Within DFT (LDA), orthorhombic BaAg₂GeSe₂Te₂ [Fmm2] (remark: doubtful: it includes the strain energy of another functional's geometry) is found to have an E_form of -0.52 eV per atom.

Within DFT-r2SCAN, trigonal ZrMo₂SiC₄ [P3m1] is found to have an E_form of 0.02 eV per atom.

Within DFT-HSE06, tetragonal Zr₇Mo [P4/mmm] is found to have an E_form of 0.10 eV per atom.

Within r2SCAN+rVV10, orthorhombic W₃MoSe₆Te₂ [Pmm2] (remark: doubtful: it includes the strain energy of another functional's geometry) is found to have an E_form of -0.49 eV per atom.

Within DFT-HSE06, trigonal MoW₂Se₃Te₃ [P3m1] (remark: doubtful: it includes the strain energy of another functional's geometry) is found to have an E_form of -0.15 eV per atom.

Within DFT-r2SCAN, rhombohedral Hg₆S₅Te [R3] (remark: doubtful) is found to have an E_form of -0.18 eV per atom.

Experimentally, EuC2 (phase not stated) has a formation enthalpy of -15 kcal/mol (298 K). EuC2 [C2/c] was studied in DFT-PBEsol, where its E_form equals -0.05 eV per atom.

Rh3Au [Pm-3m] was studied in DFT-PBEsol, where its E_form equals 0.20 eV per atom.

monoclinic BaSrCaLaTe₄ [P2/m] was studied in MS0 (remark: doubtful: it includes the strain energy of another functional's geometry), where its E_form equals -1.77 eV per atom.

monoclinic MgZn₅STe₃Se₂ [Pm] was studied in PET-OMat-S (machine-learned potential), where its E_form equals -0.66 eV per atom.

trigonal Sb₂Ga₂NAs₃ [P3m1] was studied in SevenNet-0 (machine-learned potential), where its E_form equals 0.12 eV per atom.

Within DFT-HSE06, triclinic W₂Ru₄IrPt [P1] (remark: doubtful: it includes the strain energy of another functional's geometry) is found to have an E_form of -0.32 eV per atom.

Within DFT-r2SCAN, tetragonal LaFeSi₃ [I4mm] is found to have an E_form of -0.47 eV per atom.

Within DFT-r2SCAN, tetragonal ordered In₀.₅Al₀.₅P [P4̄m2] is found to have an E_form of -0.55 eV per atom.

tetragonal YSc₂GaC [P4/mmm] was studied in MACE-MPA-0 (machine-learned potential), where its E_form equals -0.62 eV per atom.

monoclinic Sr₄MgZn₃Ge₄ [C2/m] was studied in DFT-PBEsol, where its E_form equals -0.52 eV per atom.

tetragonal Co₂Mo₂Si₃Ge [P4mm] was studied in DFT-PBEsol, where its E_form equals -0.25 eV per atom.

TiHf2NbO8 [Cm] was studied in DFT-r2SCAN, where its E_form equals -3.46 eV per atom.

cubic Zr₄Co₅Ag₃Sn₄ [P4̄3m] was studied in DFT-PBEsol, where its E_form equals -0.24 eV per atom.

Within PET-MAD-S 1.6+D3(BJ) (machine-learned potential), monoclinic TiSn₂S₄Se₂ [Cm] is found to have an E_form of -0.84 eV per atom.

Within MACE-MPA-0 (machine-learned potential), rhombohedral LuBiC₃N₆ [R3] is found to have an E_form of -0.39 eV per atom.

Within MACE-MPA-0 (machine-learned potential), Ta2Ni2GeSi [Pmc21] is found to have an E_form of -0.57 eV per atom.

Within optB88-vdW, orthorhombic V₂Pd₃Pt₃ [Fmmm] (remark: doubtful: it includes the strain energy of another functional's geometry) is found to have an E_form of -0.35 eV per atom.

Within AM05, tetragonal Ba₂MgHgAs₄ [I4̄m2] (remark: doubtful: it includes the strain energy of another functional's geometry) is found to have an E_form of -0.80 eV per atom.